Simulation summary

Within r2SCAN+rVV10, the (001) surface plane of monoclinic Li2TeO3 (lithium tellurite) (C2/c) (Te-terminated, with O beneath) is found to have a cleavage energy per unit area of 19.5 meV Å⁻² and an isotropic surface stress f (tensile positive) of 0.0 N/m.

monoclinic FeTaTe3(100) (P21/m) (Te-terminated, with Te and Te beneath) was studied in r2SCAN+rVV10, where its cleavage energy per unit area equals 21.7 meV Å⁻² and its isotropic surface stress f (tensile positive) equals 0.1 N/m.

Within DFT (r2SCAN), the (001) surface of ThOTe (P4/nmm) (ending in Te over Th) is found to have a cleavage energy per unit area of 7.1 meV Å⁻² and an isotropic surface stress f (tensile positive) of 0.2 N/m.

Within r2SCAN+U+rVV10, the (0001) surface plane of trigonal Ni(OH)2 (nickel(II) hydroxide) (P-3m1) (H-terminated, with O beneath) is found to have a cleavage energy per unit area of 43.9 meV Å⁻², a depth of empty surface states below the conduction band minimum of 0.96 eV and an isotropic surface stress f (tensile positive) of 0.3 N/m.